Calculated properties

| Crystal | System | Theory | Remark | net magnetic moment (spin only) in charge state 0 [Bohr magnetons] | R_min(C-C) across the vacancy (charge 0) [Å] |
|---|---|---|---|---|---|
| Si vacancy near the interface of a SiO₂ layer on 4H-SiC(11̄00) | at a depth of 2.1 Å in the 4H-SiC from interface 2, site bound to 4 C | HSE06 hybrid DFT | one site in one model; the defect moves or rebonds away from this site | 0.00 | 1.57 |